r2SCAN run on Si in place of Ga at the interface of Pt(110) on β-Ga2O3(100), 0.94×10¹⁴ per cm² (remark: an idealized interface; this method failed its lab check on Si and Ge) finished: segregation energy from bulk β-Ga2O3 = -0.69 eV, Schottky barrier height change for electrons relative to the clean interface = -0.28 eV
r²SCAN+rVV10 run on alumina(100) [C2/m] with a trinickel diselenide (10-11) [R32] overlayer finished: d_min (film–substrate) = 3.06 Å, interfacial dipole = 0.04 eV
r2SCAN run on Lu on amorphous Al2O3 (remark: a learned potential made the glass; this method failed a lab check: effective work function on HfO₂) finished: effective workfunction Φ_eff = 3.360 eV
r2SCAN run on a-La0.8Ti0.2O1.6/gallium nitride heterojunction (remark: a learned potential made the glass) finished: density of the dielectric = 5.736 g/cm³, high-frequency dielectric constant of the insulator = 4.230
r2SCAN run on YSb on Si(001) finished: interface energy per unit area = 0.78 J m⁻²
r²SCAN+rVV10 run on hafnium diselenide (0001) [P-3m1] with a TiNb3O6(10-11) [R-3] overlayer finished: work of separation W_sep = 0.38 J m⁻², d_min (film–substrate) = 2.82 Å, interfacial dipole = -0.51 eV
HSE06 + SOC run on Zn0.25Cd0.75S0.8125Se0.1875–In0.9375Al0.0625P heterointerface on a (110) InP substrate (remark: this method failed a lab check: barrier for electrons) finished: barrier height for electrons going from Zn0.25Cd0.75S0.8125Se0.1875 to In0.9375Al0.0625P = 0.260 eV
r²SCAN+rVV10 run on ScRh3(110) [Pm-3m] with a PdGa(110) [P213] overlayer finished: work of separation W_sep = 4.31 J m⁻², d_min (film–substrate) = 2.47 Å, work function of PdGa minus that of ScRh3 = -0.12 eV
r²SCAN+rVV10 run on strontium peroxide (001) [I4/mmm] with a KTbS2(0001) [R-3m] overlayer finished: work of separation W_sep = 0.22 J m⁻², d_min (film–substrate) = 2.60 Å, interfacial dipole = -0.16 eV
r²SCAN+rVV10 run on rhodium(110) [Fm-3m] with a calcium fluoride (110) [Fm-3m] overlayer (remark: this method missed its lab check) finished: static dielectric constant κ of the film's parent bulk crystal perpendicular to the interface = 7.05, optical permittivity ε_opt of the film material (bulk crystal, along the film normal) = 2.20
HSE06 with r²SCAN's spin-orbit shift run on 2D heterostructure MoTeSe/ZrSSe finished: theoretical band gap of ZrSSe = 1.376 eV, theoretical band gap of MoTeSe = 1.592 eV
HSE06 + SOC run on AlSb/InAs on AlSb(110) finished: barrier height for electrons going from AlSb to InAs = -1.552 eV, barrier height for holes going from AlSb to InAs = 0.145 eV, theoretical band gap of AlSb = 1.543 eV, theoretical band gap of InAs = 0.135 eV; vs observed: the interface of AlSb with InAs: conduction band offset 1.35 eV (in size); the interface of InAs with AlSb: valence band offset 0.11 eV (AlSb's edge is the higher, 300 K)